DFT results

Task: estimate the GGA-PBEsol result for Y4CoNi3Sn2 (Cm) (-1.5% biaxial strain in the (010) plane, other dimensions held).
Answer: calculated VBM–CBM gap 0.00 eV

Q: What does HSE give for chalcopyrite-type CuPN₂ (+1.2% biaxial strain in the (001) plane)?
A: The calculated VBM–CBM gap is 3.37 eV.

Q: What does AM05 give for Sn₆Ru₅Co (C2/m)?
A: The calculated VBM–CBM gap is 0.00 eV.

Q: What does r²SCAN give for ordered Cs₀.₅Rb₀.₂₅K₀.₂₅CdSb (C2/m) (at 4 GPa)?
A: The calculated VBM–CBM gap is 0.79 eV.

Q: What does HSE give for ordered Mg₀.₂Hg₀.₈S (P3m1)?
A: The calculated VBM–CBM gap is 0.72 eV.

Q: What does GGA-PBEsol give for ordered Mg₀.₅Zn₀.₅Pt₃ (Fm3̄m) (-0.8% biaxial strain in the (111) plane)?
A: The calculated VBM–CBM gap is 0.00 eV.

Task: estimate the HISS result for Sn₈PdAgNi₄ (C2/m) (-2% biaxial strain in the (001) plane).
Answer: calculated VBM–CBM gap 0.00 eV

Task: estimate the HSEsol result for ZnSb2 (P-3m1) (on the lattice of CdSb2).
Answer: calculated VBM–CBM gap 0.00 eV

Task: estimate the GGA-PBEsol result for Al₅Ni₂RuCo₂ (P4mm) (-1.5% uniaxial strain along [001]).
Answer: calculated VBM–CBM gap 0.00 eV

Q: What does r2SCAN+D4 give for NaO₄Cl (P4₂/nmc)?
A: The calculated VBM–CBM gap is 5.83 eV.

Task: estimate the GLLB-SC result for Ca₂GeS₄ (P2₁/m) (on the lattice of Sr2GeS4).
Answer: calculated VBM–CBM gap 3.91 eV

Task: estimate the GGA-PBEsol result for GaMn₅ (Cmmm) (-0.5% biaxial strain in the (001) plane).
Answer: calculated VBM–CBM gap 0.00 eV

Task: estimate the HSE06@PBE result for Mg2SiGeO6 (P1) (+1.5% uniaxial strain along [001]).
Answer: calculated VBM–CBM gap 2.59 eV

Task: estimate the HSE result for anti-CdI2-type dititanium monoxide (+1% uniaxial strain along [0001]).
Answer: calculated VBM–CBM gap 0.00 eV

Q: What does evGW0@r2SCAN give for BiInRb₂Cl₆ (Fm3̄m)?
A: The calculated VBM–CBM gap is 2.53 eV.

Task: estimate the HSE result for ordered Ba₀.₅Sr₀.₅PbS₂ (P2/m) (on the lattice of BaSrPb2Se4).
Answer: calculated VBM–CBM gap 2.46 eV

Task: estimate the HSE result for Mg2Cd3S4Se (Imm2).
Answer: calculated VBM–CBM gap 2.64 eV

Task: estimate the GW (G0W0 from r2SCAN) result for X2-scandium monosilicate (C2/c) (-0.75% biaxial strain in the (001) plane).
Answer: calculated VBM–CBM gap 7.29 eV

Task: estimate the r²SCAN result for InV₂Ge (P4/mmm).
Answer: calculated VBM–CBM gap 0.00 eV

Q: What does GGA-PBEsol give for ordered La₂Zn₀.₅Cd₀.₅As₄ (I4̄2m) (+1% uniaxial strain along [100])?
A: The calculated VBM–CBM gap is 0.00 eV.

Task: estimate the HSE03 result for NiAs-type BeTe (P63/mmc).
Answer: calculated VBM–CBM gap 0.00 eV
As measured, BeTe (zinc blende, F-43m) has a band gap of 2.8 eV (300 K, indirect, optical reflection).

Q: What does MS-PBEl give for CuBaTeO₆ (P3̄1c)?
A: The calculated VBM–CBM gap is 0.00 eV.

Q: What does DSH give for C₂H₅SbO₂ (P1) (at 4 GPa)?
A: The calculated VBM–CBM gap is 5.88 eV.

Q: What does HISS give for MnFe5Tl4 (P4/mmm) (on the lattice of MnFe5Al4) (remark: doubtful: the cell isn't fully relaxed)?
A: The calculated VBM–CBM gap is 0.00 eV.